Computed values

## Mn grain boundary diffusion along the Σ9 (221)[11̄0] symmetric tilt boundary in fcc Cu
r2SCAN meta-GGA results
remark: this method missed its lab check; may depend on the cell's width
migration barrier of the Mn interstitial or interstitialcy (along [1-10]): 0.52 eV
migration barrier of the Mn interstitial or interstitialcy (along [11-4]): 0.89 eV